First-principles data

Calculations on Hf on W's site in WO3 in P21/c (with the pure elements as reservoirs) with rev-vdW-DF2 with HSE06 band edges (remark: not checked against measurements) yield an E_form (EF at midgap) of -0.26 eV and a defect charge state q (EF at midgap) of -2 e.